DFT results

Calculations on a free-standing 1.84 nm thick (110) film of CuAl₂ (copper dialuminide) [#140] (17 atomic planes, both surfaces truncated at the Al plane 1.35 Å above the next Al plane, ordered array of 4.9 O adatoms per nm² on the upper surface) with PBEsol on rescaled r2SCAN geometries yield a Fermi-level DOS normalized per conductor atom of 0.342 states/(eV atom).
With scalar-relativistic r2SCAN, we obtain for the oxygen–thallium neutral-atom pair in isolation (lowest electronic state found, unrestricted calculation) a mean-square total spin ⟨S²⟩ at a distance of 1.8 Å of 0.76.